Calculated properties

crystal, symmetry, system, theory, remark, result, observed
KAlO2, "P6_3/mmc, no. 194", -, r²SCAN, -, formation energy -2.60 eV/atom, KAlO2 (Pbca): formation enthalpy = -1141 kJ/mol (298 K)
YCuMg5, P4/mmm, -, HSE06, -, formation energy -0.05 eV/atom, -
Au2In2B, "Immm, no. 71", -, HSE06, -, volume 19.3 Å³/atom, -
TaPd, P4/nmm, -3% biaxial strain in the (001) plane, HISS, -, "density of states within about 0.2 eV of the Fermi level 0.314 states/eV per atom; energy relative to the unstrained cell 31.08 meV/atom; mean in-plane stress, positive in tension -9.900 GPa", -
BaCu2Bi2, P4/nmm, -, HISS, -, volume 25.7 Å³/atom, -
Pt3Se4Te2, P3m1, at 0.5 GPa, HSE06+D3(BJ), -, density of states within about 0.2 eV of the Fermi level 0.236 states/eV per atom, -
beta-Si3N4, -, +1% [0001] uniaxial strain, HSE06+BSE, -, refractive index at 589 nm with excitons 2.093, "unstrained Si3N4 (β, P63/m): refractive index = 2.05 (at 589 nm, in the basal plane)"
Hf4AlC2As, "P-6m2, no. 187", -, PBEsol, without LO-TO splitting, highest zone-center phonon 588 cm-1, -
BeCdSe2, "Pmn2_1, no. 31", -, TASK, doubtful, hole mass (harmonic mean over directions) 0.768 m_e, -
BaCaCdS3, "Cmcm, no. 63", -, HSE06, -, calculated smallest direct gap 3.386 eV, -
Hg3Zn2STe4, Cm, -, HSE06, -, volume 30.6 Å³/atom, -
CsZnSbCl6, P312, -, PET-OMat-S (machine-learned potential), -, volume 34.7 Å³/atom, -
ZnAlSbS, R3m, -, HSE06, -, calculated band gap 0.65 eV, -
HfTiPt2W2, Imm2, on the lattice of HfTiNi2W2, PET-OMat-S (machine-learned potential), -, lowest optical phonon at the zone centre (negative if imaginary) -41.11 cm⁻¹, -
Mg2Sc2MoWO8, "C2/m, no. 12", -, r²SCAN, not the ground state; without LO-TO splitting, highest zone-center phonon 656 cm-1, -
Rh2CuV, "Fm-3m, no. 225", -, vdW-DF-cx, -, calculated band gap 0.00 eV, -